Calculated properties

Br12Mg3Tl5 (space group P-62m) was studied in r2SCAN+rVV10, where its CIE L* equals 41, its a* equals -2, its CIE b* equals -4 and its metric chroma C*ab equals 5.
Within r2SCAN+rVV10, H4I3InN (space group Pmm2) is found to have a CIE L* of 41, an a* of -1, a CIE b* of -9 and a metric chroma C*ab of 9.